Simulation summary

Within HISS, C on Si's site near the interface of SiO2 on 4H-SiC(1-100) (0.3 Å into the 4H-SiC from interface 2, at a site bonded to 3 C + 1 O) (remark: one site in one model; the same calculation in HSE06 missed its lab check) is found to have an effective correlation energy U_eff at charge state 0 of 3.35 eV and an effective correlation energy U_eff at charge state -1 of 0.09 eV.